Calculated properties

Formula, Symmetry, Method, Remark, Heat of formation [eV atom⁻¹], experiment
GaAl3N3P, Amm2, DFT-HSE06, -, -0.9, -
Zr2ScAl, Pmm2, DFT-r2SCAN, -, -0.2, -
Zn2La3Ge, P4/mmm, SG4, -, -0.4, -
CoCdS2, P-4m2, LAK, not the ground state; doubtful: it includes the strain energy of another functional's geometry, -0.4, -
AuNb2C, R-3m, r²SCAN+D3(BJ)-ATM+SOC, -, -0.5, -
InS, R-3m, PET-OMat-S (machine-learned potential), doubtful: it includes the strain energy of another functional's geometry, -0.5, InS (Pnnm): formation enthalpy -140.6 kJ/mol (298 K)
ZrSi5N8, R-3m, MS1, -, -0.8, -
Ag2PbS2, P-3m1, DFT (LDA), -, -0.3, -
PtSn2S3Se3, P3m1, rVV10, -, -0.4, -
GaZn2BaGe, I-4m2, MS-PBEl, -, -0.3, -
Pd4AgAl5, P4/mmm, AM05, -, -0.7, -
Au3AsSe4, P-43m, SCAN, -, 0.1, -
GaNiBa, P-6m2, DFT-HSE06, doubtful: it includes the strain energy of another functional's geometry, -0.2, -
Ni3Ir, Pm-3m, DFT-r2SCAN, -, 0.1, -
LaRhAsO, P4/nmm, r²SCAN+rVV10, -, -2.2, -
SnAu4Sb, P4mm, OFR2, -, 0.0, -